DFT results

## a free-standing (-111) film of 6 cation layers cut from monoclinic (P21/c) Hf0.5Zr0.5O2, Hf and Zr in alternate planes, bare, doped with 1 Ce for Hf per 44 Å² cell, dopants in the outermost cation layer
r2SCAN+rVV10 results
remark: not checked against measurements
solution energy per Ce from fluorite-type (C1) CeO2, precipitating monoclinic HfO2: -0.171 eV per Ce
change in the vacuum level difference across the slab relative to the undoped slab (surface closer to the dopants minus surface farther away): -0.43 eV

## unsupported (-111) nanosheet comprising 6 cationic layers of m-ZrO2 (P21/c), unpassivated, 1 Ce on Zr sites per 44 Å² surface cell, dopants in the central layers
one-shot HSE06 on r2SCAN+rVV10 orbitals and geometries results
remark: not checked against measurements
solution energy per Ce from fluorite-type (C1) CeO2, precipitating monoclinic ZrO2: 0.711 eV per Ce